* ZrV2B2 (I4/mmm), (100) surface, 5.1 Å film: r²SCAN (remark: doubtful) vacuum work function 3.92 eV
* InCrS3, Sb substituting for S (next to 1 Cr and 2 In) in a sheet, 1 in 12: HSE (remark: doubtful) vacuum work function 5.89 eV
* ScHfIr₂ intermetallic, (100) film, slab thickness ca. 9 Å, Miller indices {110} referred to the underlying cubic lattice: MS1 vacuum work function 4.21 eV
* Ti₂Pt₂Pd intermetallic (P4/mbm), (100) surface plane, film thickness 10.9 Å: HISS+SOC vacuum work function 4.39 eV